At the r2SCAN+rVV10 level, ordered WSe<sub>1.5</sub>S<sub>0.5</sub> in P-6m2 (T/K = 600) shows a median phonon MFP for thermal transport of 100 nm, a median group velocity v<sub>g</sub> of the heat carriers of 2.6 km s⁻¹ and a median phonon lifetime (heat-carrying modes) of 29 ps. According to r2SCAN meta-GGA, YAgCr<sub>2</sub>O<sub>8</sub> in I-4m2 (T/K = 300) has a median phonon MFP for thermal transport of 8.8 nm, a median group velocity v<sub>g</sub> of the heat carriers of 2.4 km s⁻¹ and a median phonon lifetime (heat-carrying modes) of 3.3 ps. According to r2SCAN+rVV10, Ba<sub>2</sub>ZrSe<sub>2</sub>S<sub>2</sub> in I4/mmm (T/K = 300) has a median phonon MFP for thermal transport of 7.1 nm, a median group velocity v<sub>g</sub> of the heat carriers of 2.8 km s⁻¹ and a median phonon lifetime (heat-carrying modes) of 2.0 ps. According to r2SCAN meta-GGA, CaFe<sub>2</sub>PN in Cmcm (T/K = 300) has a median phonon MFP for thermal transport of 54 nm, a median group velocity v<sub>g</sub> of the heat carriers of 3.9 km s⁻¹ and a median phonon lifetime (heat-carrying modes) of 13 ps. According to r2SCAN+rVV10, Ca<sub>2</sub>MgSb<sub>2</sub> in Cmc2<sub>1</sub> (T/K = 300) has a median phonon MFP for thermal transport of 31 nm, a median group velocity v<sub>g</sub> of the heat carriers of 2.2 km s⁻¹ and a median phonon lifetime (heat-carrying modes) of 11 ps. At the r2SCAN meta-GGA level, Ho<sub>2</sub>SiO<sub>4</sub>Se in Pbcm (T/K = 300) shows a median phonon MFP for thermal transport of 16 nm, a median group velocity v<sub>g</sub> of the heat carriers of 2.2 km s⁻¹ and a median phonon lifetime (heat-carrying modes) of 7.8 ps. At the r2SCAN+rVV10 level, triclinic AuTe₂S in P1̄ (at a temperature of 300 K) shows a median phonon MFP for thermal transport of 10 nm, a median group velocity v<sub>g</sub> of the heat carriers of 1.3 km s⁻¹ and a median phonon lifetime (heat-carrying modes) of 7.2 ps. According to r2SCAN meta-GGA, Sr<sub>2</sub>CaF<sub>6</sub> in Immm (T/K = 600) has a median phonon MFP for thermal transport of 9.4 nm, a median group velocity v<sub>g</sub> of the heat carriers of 2.9 km s⁻¹ and a median phonon lifetime (heat-carrying modes) of 2.9 ps.